orthorhombic IrOF2 in Pca21 by r²SCAN+rVV10 => states at the Fermi level per eV per atom of its element (Ir 5d) 0.84, states at the Fermi level per eV per atom of its element (O 2p) 0.31, states at the Fermi level per eV per atom of its element (F 2p) 0.14